formula, theory, remark, E_c − E_F at the interface [eV], E_F − E_v at the interface [eV]
monolayer PdSe2 on Bi(01-12), r2SCAN+rVV10 with HSE06 band edges, "this method failed a lab check: a barrier's change between two contacts, against spectra", 0.662, 1.583